- Hf3Co (space group Cmcm): GGA-PBEsol magnetization M 0.00 μB/atom
- Mn2As3O6Br (space group P2/c): r2SCAN+U+rVV10 magnetization M 0.00 μB/atom
- Ac4InTe3 (actinium indium telluride) (space group Pm-3m): r2SCAN+rVV10 magnetization M 0.00 μB/atom
- LiCu3S3 (lithium copper sulfide) (space group R-3): r²SCAN magnetization M 0.00 μB/atom